DFT results

## Ta$_2$Ni$_3$Si Laves phase
r2SCAN meta-GGA results
crystallographic density D$_x$: 12.21 g/cc
signed distance to the hull of all other phases (positive above): 19 meV per atom
cohesion energy: 6.26 eV atom⁻¹
DOS at the Fermi level: 0.58 per eV per atom

## In$_3$MoO$_6$ [Ibca]
r2SCAN+U results
crystallographic density D$_x$: 6.86 g/cc
signed distance to the hull of all other phases (positive above): 42 meV per atom